First-principles data

amorphous In-Zn-O with In:Zn = 1:2, O atom (bonded to 2 In and 2 Zn; 2.65 Å from the defect) at interstitial H (charge -1; as H on metal; nearest metals Zn at 1.5 Å, In at 2.2 Å, Zn at 2.5 Å, In at 2.6 Å and Zn at 2.8 Å) / r2SCAN meta-GGA (remark: such values missed their lab check; a learned potential made the glass; usually not the lowest form at this charge; includes a lasting rearrangement of the glass) / quadrupole coupling C_Q of ¹⁷O -3.75 MHz / field-gradient asymmetry η 0.62
SiO2 (amorphous), one He atom, transition-state structure in the ring of 6 Si and 6 O forming one cell's limiting constriction, whose centre lies 2.31 Å from the nearest atom of the undistorted network, shortest contact 2.47 Å from guest He to host O / r²SCAN+rVV10 (remark: a learned potential made the glass) / harmonic wavenumber of the guest with the glass held still (highest mode) 370 cm-1 / harmonic wavenumber of the guest with the glass held still (2nd highest mode) 330 cm-1
2H-MoS2, H interstitial, 2H polytype, at the measured lattice, charge +1, C3v symmetry, local vibrational mode: the 2nd highest of 2, a bend or wag of H across its bond to S, 2-fold degenerate / r2SCAN meta-GGA / harmonic wavenumber 508 cm-1 / harmonic wavenumber (from the fewer displacements used to compare functionals) 515 cm-1
the gas-phase dissociation SiMe2(OMe)2 → SiMe(OMe)2 + CH3 / CCSD(T)//ωB97X-D3(BJ) (remark: not checked against measurements) / bond dissociation energy at 0 K 4.09 eV
few-layer MoSe2 (N = 4, stacking order AbA BcB CbC AcA), atomic planes listed from the bottom, A/B/C for anions and a/b/c for cations / optB86b-vdW (remark: not checked against measurements) / mean electrostatic potential at layer 2's atoms minus layer 1's (from the bottom) -41.3 mV / mean electrostatic potential at layer 3's atoms minus layer 2's (from the bottom) 0.0 mV / mean electrostatic potential at layer 4's atoms minus layer 3's (from the bottom) 41.3 mV
entrance-channel complex of the gas-phase WO2Cl2 + N2H4 → WO2(NH2NH)Cl + HCl protolysis, multiplicity: singlet / ωB97X-D3(BJ) / entropy at 298 K and 1 bar relative to the separated reactants -167.9 J/(mol K) / total Hirshfeld charge on the first reactant's atoms -0.32 e
ZnInGaO4 (R3m, no. 160), Fe-on-In substitution, ordered structure, charge state +2, 3 unpaired electrons, phonon-carrier scattering neglected, defect concentration 1×10²⁰ cm⁻³, directionally averaged / r²SCAN + T-matrix and Boltzmann transport (remark: this method missed its lab check on dopants that give free carriers; the defect's scattering is probably a little low; leaves out scattering by the defect's spin or reorientation; the change in the bonds probably reaches beyond the atoms calculated; the real, disordered material conducts heat much less well) / lattice thermal conductivity at 200 K 31.9 W/(m K) / lattice thermal conductivity at 400 K 14.7 W/(m K) / lattice thermal conductivity at 600 K 9.69 W/(m K)
gaseous ZnMe, name: methylzinc / PBE0-D3(BJ)//ωB97X-D3(BJ) (remark: not checked against measurements) / vertical ionization energy 7.36 eV / adiabatic ionization energy 7.30 eV / vertical electron affinity 0.67 eV / adiabatic electron affinity 0.75 eV / anion vertical detachment energy 0.78 eV
Yb-doped polar orthorhombic Hf0.5Zr0.5O2 (Pca2₁) with Yb on 6.25% of cation sites and charge-compensating vacancies on 1.56% of O sites, fully relaxed at zero stress, one Hf15Zr15Yb2O63 special quasirandom structure, uniform switching path that exchanges the polar and spacer layers / DFT-LDA (remark: the same calculation in r2SCAN+rVV10 missed its lab check; real films switch at far lower fields) / intrinsic coercive field from the path's steepest slope (forward) 9.5 MV/cm / intrinsic coercive field from the path's steepest slope (backward) 8.9 MV/cm
the fcc Rh(111) / 4 atomic planes of rock-salt TiN(001) / fcc Rh(111) junction, listed from the bottom up, matched at 16:11:16 surface cells, strained by up to 1.6%, each crystal's close-packed rows turned from the last one's by 4° then 4°, the two leads twinned / r2SCAN meta-GGA (remark: an idealized interface) / net Bader charge per area of the lower Rh -2.4 e/nm² / net Bader charge per area of the TiN 4.7 e/nm² / net Bader charge per area of the upper Rh -2.4 e/nm²
the aqueous reaction H2O2 + [SiH2(OH)(BH3)]⁻ → H2O + [SiH2(OH)(OBH3)]⁻, undissociated molecules at 1 mol/L in pure water, no explicit solvent / PBE0-D3(BJ)/SMD//B3LYP-D4 (remark: checked against only a few measurements) / Gibbs energy of reaction at 25 °C -457.5 kJ/mol
N2O on bare tetragonal rutile SnO2(110), undissociated, 0.78 molecules/nm² / HSE06-D3//r²SCAN+rVV10 (remark: depends on the slab's thickness) / adsorption energy (negative if bound) -0.59 eV
interstitial C at the asymmetric 64° grain boundary (8 -9 1 12)/(3 2 -5 -18) in hcp Ru, site ranked 21 of 106 from the most stable by a learned potential, 0.8 solute atoms per nm² / r²SCAN + Landauer transport (remark: this method missed its lab check on pure metals' clean boundaries) / specific resistance added to the clean boundary's -0.001 fΩ m² / specific resistance 0.690 fΩ m² / mean electron reflection probability (incident from the (8 -9 1 12) grain) 53.4 % / mean electron reflection probability (incident from the (3 2 -5 -18) grain) 55.3 % / Landauer conductance per area 0.7877 ×10¹⁵ S/m²
the 180° domain wall on (010) in polar orthorhombic (Pca21) HfO2, with the tetragonal pattern kept and the polar layers shifted by half a cell, at -2% biaxial strain across the polar axis / LDA on r²SCAN+rVV10 geometries (remark: not checked against measurements) / wall energy 431.6 mJ/m² / barrier for the whole wall to move one step (with oxygen staying in its cation tetrahedron) 109.0 mJ/m²
tetragonal (P42/nmc) ZrO2 doped with 9.38 at.% Si (cation basis), cell and ions relaxed to zero stress, single Zr29Si3O64 SQS cell / GGA-PBEsol (remark: the same calculation in r2SCAN+rVV10 missed its lab check; the tetragonal cell is distorted, and is tetragonal only on average; the cell is held, and may deform if free) / mean static permittivity (at fixed strain) 44.3 / lowest principal static permittivity (at fixed strain) 20.4 / middle principal static permittivity (at fixed strain) 42.6 / highest principal static permittivity (at fixed strain) 70.0
gas-phase dissociation TiF(NMe2) → Ti(NMe2) + F / B2GP-PLYP-D3(BJ)//ωB97X-D3(BJ) (remark: not checked against measurements; a ground state's spin is unsure) / bond dissociation energy at 0 K 6.56 eV
missing O atom near the interface of an Al2O3 film on Si(001), 0.2 Å into the amorphous Al2O3 from interface 1, the upper (001) face of Si against Al2O3, at a site bonded to 1 Al + 2 Si, Fermi level at the VBM of Si, against O2 molecules / HISS (remark: one site in one model; not checked against measurements) / formation energy (charge 0) 4.78 eV
Ca-doped polar orthorhombic ZrO2 (Pca2₁) with Ca on 3.12% of cation sites and charge-compensating vacancies on 1.56% of O sites, biaxially strained (+3%) (111) film, one Zr31CaO63 special quasi-random supercell, monodomain state, direction 1 the long axis and direction 3 the polar axis, with P measured from fluorite / GGA-PBEsol (remark: not checked against measurements) / piezoelectric constant d33,f of a clamped film (along its normal) 6.68 pm/V
a-Si3N4 with an areal density of 4.3 per nm² for NH2 and 4.3 per nm² for NH, reaction N-H* + MoO2(acac)2 → N-MoO2(acac)* + Hacac (MoO2(acac)2 = bis(acetylacetonato)dioxomolybdenum) at a full inhibitor layer of acetylacetone (enol) (bound by Hacac + NH2* → C5H7O2* + NH3; 3.4 per nm²), less one molecule per cell,, 1.16 nm² surface unit cell, gas-phase pressure of 10 Pa / transition-state theory on rev-vdW-DF2//r²SCAN+rVV10 (remark: not checked against measurements; its edge-sharing tetrahedra may be unusually reactive; one patch of a glass that a learned potential made; the slab has a lower form; with estimated vibrations) / log10 of the reverse rate constant in s⁻¹ (250 °C) 4.1 / log10 of the reaction probability per collision (250 °C) -18.6
single ruthenium adatom at a close-packed step of Ir(100) / transition-state theory on r²SCAN+rVV10 (remark: this method missed its lab check on barriers; functionals disagree on its spin) / rate per path of descending the step by a hop (25 °C) 2e-13 s⁻¹ / rate per path of descending the step by a hop (100 °C) 2.3e-08 s⁻¹ / rate per path of descending the step by a hop (250 °C) 0.014 s⁻¹ / rate per path of descending the step by a hop (400 °C) 22 s⁻¹
B19 AuCd (Pmma, no. 51) / r²SCAN with spin–orbit coupling + Boltzmann transport (remark: the same calculation in r2SCAN missed its lab check) / electron mean free path at 295 K, as ρλ over the phonon-limited resistivity (along a) 10.8 nm / electron mean free path at 295 K, as ρλ over the phonon-limited resistivity (along b) 9.14 nm / electron mean free path at 295 K, as ρλ over the phonon-limited resistivity (along c) 9.70 nm / current-weighted electron mean free path at 295 K (along a) 11.2 nm / current-weighted electron mean free path at 295 K (along b) 10.0 nm / current-weighted electron mean free path at 295 K (along c) 10.1 nm
Si0.5Ge0.5(100)-(2×1) with one H per dimer atom, after substituting Br for 6.5 H per nm², 1.23 nm² slab cell / HSE06//r²SCAN+rVV10 (remark: one random arrangement of the alloy; r2SCAN+rVV10 missed its lab check on level shifts) / shift of the vacuum level from the unmodified surface (against the potential deep in the slab) 1.13 eV
amorphous Ga-Zn-O with Ga:Zn = 5:1, O atom (bonded to 2 Ga and 1 Zn; 2.75 Å from the defect) at an O vacancy holding two H (charge 0; as two H on metals; the missing O was bonded to 2 Ga and 2 Zn; nearest metals Zn at 1.8 Å, Ga at 2.0 Å, Ga at 2.1 Å, Zn at 2.3 Å and Ga at 3.3 Å) / LAK on r²SCAN geometries (remark: such values missed their lab check; a learned potential made the glass) / quadrupole coupling C_Q of ¹⁷O 5.67 MHz
the reaction CH3C(CH)NCHCHNC(CH2)CH3* → CH3C(CH)NCHCHNC(CH)CH3* + H* on Al/Ni-terminated NiAl(110) / harmonic transition-state theory on rev-vdW-DF2 (remark: this method missed its lab check on barriers) / log10 of the forward rate constant in s⁻¹ (200 °C) 9.7 / log10 of the forward rate constant in s⁻¹ (300 °C) 10.2 / log10 of the forward rate constant in s⁻¹ (400 °C) 10.7 / log10 of the backward rate constant in s⁻¹ (300 °C, per site at unit coverages) 8.5
the reaction WBr* → W* + Br* on W(110) / r²SCAN+rVV10//rev-vdW-DF2 (remark: the same calculation in rev-vdW-DF2 missed its lab check) / activation barrier from the adsorbed reactant 0.29 eV
reaction of MoBr* with H* forming Mo* and HBr* on Mo(111) / r²SCAN+rVV10//rev-vdW-DF2 (remark: this method puts whole depositions too far uphill) / reaction energy (each species adsorbed separately) 2.81 eV
gaseous Ni(MeCp)H, name: hydrido(methylcyclopentadienyl)nickel / ωB97M-V//ωB97X-D3(BJ) (remark: not checked against measurements; spin-contaminated) / vertical ionization energy 8.12 eV
Cu(111) (clean surface), reaction SiMe(NMe2)3 → SiMe(NMe2)2* + NMe2* (SiMe(NMe2)3 = tris(dimethylamino)(methyl)silane), in-plane cell area 0.88 nm² / r²SCAN+rVV10 (remark: crowded by its periodic images) / Si-N distance at the transition state (a bond that the reaction breaks) 2.22 Å / lower bound on the transition state's imaginary frequency 153 cm-1
reaction Ti(cyclo[CCHCHCHCH])Cl3* → TiCl3* + cyclo[CCHCHCHCH]* on Si-terminated C54-TiSi2(111) / RPBE//rev-vdW-DF2 / activation barrier from the adsorbed reactant 1.60 eV
WSi2 (I4/mmm, no. 139), vacancy-assisted Co migration, substitutional on the W site, paired with a W vacancy, chemical potentials limited by the elemental phases or spontaneous vacancy formation, competing compounds neglected / r2SCAN meta-GGA (remark: this method missed its lab check; may not be converged with the cell's size; an upper bound; diffusion in real samples may be far faster) / activation energy of diffusion with equilibrium vacancies (W-rich) 9.92 eV / activation energy of diffusion with equilibrium vacancies (Si-rich) 8.99 eV
a-InGaZnO (In:Ga:Zn = 1:2:1), O atom (bonded to 1 Ga and 2 Zn; 2.99 Å from the defect) at interstitial H (charge -1; as a hydroxyl; nearest metals Ga at 2.5 Å, Ga at 2.6 Å, Ga at 2.9 Å, Ga at 3.0 Å and Zn at 3.2 Å) / r2SCAN meta-GGA (remark: not checked against measurements; a learned potential made the glass; metals trap two of the electrons, and in HSE06 such forms are almost never as stable as charge +1; without the cell's charged background, about 0.2 eV higher per unit of positive charge; with the core hole its sign may differ) / initial-state O 1s binding-energy shift (relative to its element's mean in the defect-free film) -0.10 eV / initial-state O 1s binding-energy shift (relative to the same atom without the defect) 0.02 eV
gas-phase negative ion formation via e⁻ + PtOF → PtF + O⁻ / B2GP-PLYP-D3(BJ)//ωB97X-D3(BJ) (remark: not checked against measurements; a ground state's spin is unsure) / thermochemical threshold energy at 0 K 2.96 eV